Computed values

Task: estimate the PBE+D3(BJ) result for NbWS2Se2 [Cm].
Answer: electronic density of states near the Fermi level (within about 0.2 eV) 0.494 states/eV per atom

Task: estimate the WC result for the (001) surface plane of rocksalt HfN (4.5 Å film).
Answer: electronic density of states near the Fermi level (within about 0.2 eV) 0.485 states/eV per atom

Task: estimate the GGA-PBE result for a (001) film of NiFe (about 9 Å thick ({110} on the underlying cubic axes), with Cu for the outermost Fe).
Answer: electronic density of states near the Fermi level (within about 0.2 eV) 1.030 states/eV per atom, near-E_F spin polarization -66.93 % and largest local spin magnetic moment μ_spin 2.773 μ_B

Q: What does GGA-PBEsol give for the (100) surface plane of TiVO4 [Cmmm] (12.9 Å film)?
A: The electronic density of states near the Fermi level (within about 0.2 eV) is 0.294 states/eV per atom, the near-E_F spin polarization is 95.57 % and the largest local spin magnetic moment μ_spin is 0.942 μ_B.

Q: What does DFT-LDA give for the (100) surface of CoPd [Pmmn] (6.6 Å film)?
A: The electronic density of states near the Fermi level (within about 0.2 eV) is 1.197 states/eV per atom, the near-E_F spin polarization is -67.64 % and the largest local spin magnetic moment μ_spin is 2.047 μ_B.

Task: estimate the r²SCAN+D3(BJ) result for Mg2Ag [I4/mmm].
Answer: electronic density of states near the Fermi level (within about 0.2 eV) 0.248 states/eV per atom and Fermi velocity averaged over the Fermi surface 12.39 10⁵ m/s

Task: estimate the PW91 result for the (100) surface plane of ordered PdGe0.5Si0.5 [P2_1] (4.9 Å film).
Answer: electronic density of states near the Fermi level (within about 0.2 eV) 0.271 states/eV per atom

Q: What does GGA-PBEsol give for the (010) surface plane of PtPdSi2 [Pmn2_1] (11.1 Å film)?
A: The electronic density of states near the Fermi level (within about 0.2 eV) is 0.316 states/eV per atom.

Q: What does GGA-PBEsol give for the (110) surface plane of PtAl [P4/mmm] (9.1 Å film)?
A: The electronic density of states near the Fermi level (within about 0.2 eV) is 0.321 states/eV per atom.

Task: estimate the DFT-LDA result for a sheet of PtSeTe [P3m1] (2 layers).
Answer: electronic density of states near the Fermi level (within about 0.2 eV) 0.242 states/eV per atom

Task: estimate the RPBE result for the (100) surface of Mn2Sb [P4/nmm] (7.7 Å film) (remark: not the ground state).
Answer: electronic density of states near the Fermi level (within about 0.2 eV) 0.903 states/eV per atom, near-E_F spin polarization -13.98 % and largest local spin magnetic moment μ_spin 3.591 μ_B

Q: What does r²SCAN+rVV10 give for CaBi2 [Cmcm] (remark: doubtful)?
A: The electronic density of states near the Fermi level (within about 0.2 eV) is 0.370 states/eV per atom.

Task: estimate the GGA-PBE result for the (001) surface plane of Nb2VCN2 [I4/mmm] (6.7 Å film).
Answer: electronic density of states near the Fermi level (within about 0.2 eV) 0.624 states/eV per atom

Q: What does vdW-DF-cx give for the (001) surface plane of B19 MoIr [Pmma] (14.4 Å film)?
A: The electronic density of states near the Fermi level (within about 0.2 eV) is 0.850 states/eV per atom.

Q: What does WC give for the (001) surface of Li [Fm-3m] (19.4 Å film)?
A: The electronic density of states near the Fermi level (within about 0.2 eV) is 0.490 states/eV per atom.

Q: What does GGA-PBEsol give for Ta2NbWMo2 [Cmm2]?
A: The electronic density of states near the Fermi level (within about 0.2 eV) is 0.659 states/eV per atom, the G_VRH is 82.85 GPa, the modulus of elasticity (Hill average) is 223.4 GPa, the ν_VRH is 0.348, the isotropic aggregate V_P is 5.033 km s⁻¹ and the transverse wave speed c_T in a polycrystalline solid is 2.430 km s⁻¹.

Q: What does r²SCAN give for the (11-20) surface plane of WMo2C3 [P-6m2] (8.6 Å film)?
A: The electronic density of states near the Fermi level (within about 0.2 eV) is 0.383 states/eV per atom.

Q: What does GGA-PBEsol give for PtNiSi2 [Pmc21]?
A: The electronic density of states near the Fermi level (within about 0.2 eV) is 0.230 states/eV per atom.

Q: What does DFT-LDA give for NiAl2 [Immm]?
A: The electronic density of states near the Fermi level (within about 0.2 eV) is 0.252 states/eV per atom and the Fermi velocity averaged over the Fermi surface is 7.800 10⁵ m/s.

Task: estimate the SCAN result for alpha-Ta2C.
Answer: electronic density of states near the Fermi level (within about 0.2 eV) 0.225 states/eV per atom and Fermi velocity averaged over the Fermi surface 4.910 10⁵ m/s

Task: estimate the SCAN result for a (010) film of ordered W0.5Mo0.5 (about 9 Å thick ({110} on the underlying cubic axes), with Ta for the outermost Mo).
Answer: electronic density of states near the Fermi level (within about 0.2 eV) 0.621 states/eV per atom

Task: estimate the GGA-PBEsol result for the (001) surface plane of PdNiSi2 [P2_1/m] (17.5 Å film).
Answer: electronic density of states near the Fermi level (within about 0.2 eV) 0.379 states/eV per atom

Q: What does GGA-PBE give for the (010) surface plane of TiSi [Cmmm] (12.7 Å film)?
A: The electronic density of states near the Fermi level (within about 0.2 eV) is 0.678 states/eV per atom.

Q: What does DFT-LDA give for the (010) surface plane of ordered Zr0.5Ti0.5Si [P2_1/m] (7.4 Å film)?
A: The electronic density of states near the Fermi level (within about 0.2 eV) is 0.591 states/eV per atom.